MnNiAl (P63/mmc), (11-20) slab, 8.3 Å thick film; PBE; electronic DOS in a window of about ±0.2 eV centered on the Fermi energy: 0.907 states/eV per atom; spin polarization P close to the Fermi level: -35.23 %; maximum local spin moment: 3.303 μ_B
TiWC2 (R-3m); r2SCAN+SOC; electronic DOS in a window of about ±0.2 eV centered on the Fermi energy: 0.285 states/eV per atom; average Fermi velocity: 6.447 10⁵ m/s
ordered PtGe0.5Si0.5 (Pmc21), (010) slab, 11.9 Å thick film; LDA; electronic DOS in a window of about ±0.2 eV centered on the Fermi energy: 0.425 states/eV per atom
NiAl7 (P-6m2); PBEsol; electronic DOS in a window of about ±0.2 eV centered on the Fermi energy: 0.396 states/eV per atom
AuZr2 (I4/mmm), (001) slab, 22.8 Å thick film; LDA (VWN); electronic DOS in a window of about ±0.2 eV centered on the Fermi energy: 0.893 states/eV per atom
In2Sn (C2/m), (010) surface, 8.4 Å film; PBEsol (remark: doubtful: the k-mesh, or the interpolation on it, may be too coarse); electronic DOS in a window of about ±0.2 eV centered on the Fermi energy: 0.612 states/eV per atom
karelianite (divanadium trioxide); PBEsol (remark: doubtful); electronic DOS in a window of about ±0.2 eV centered on the Fermi energy: 0.303 states/eV per atom; spin polarization P close to the Fermi level: 19.34 %
fcc copper, (311) slab, 4.3 Å thick film; LDA; electronic DOS in a window of about ±0.2 eV centered on the Fermi energy: 0.347 states/eV per atom